Task: estimate the r2SCAN+rVV10 result for Cs<sub>2</sub>KSr<sub>2</sub>Cl<sub>7</sub> in I4/mmm.
Answer: NN Sr–Cl separation 2.80 angstrom, NN Cs–Cl separation 3.36 angstrom and NN K–Cl separation 3.84 angstrom